1. HfNb2Si2, (100) film, about 10 Å thick (on the ordered crystal's own axes), with Zr for the outermost Nb: mBEEF work function φ 3.7 eV
2. Mg3NiIn3Ge2 in P-62m, (10-10) surface, 6.3 Å film: r2SCAN work function φ 4.3 eV
3. CaScAu4, (110) film, about 10 Å thick: HSE06 work function φ 3.6 eV
4. β-LiSn, (001) face, 4.3 Å film: r2SCAN+SOC work function φ 4.0 eV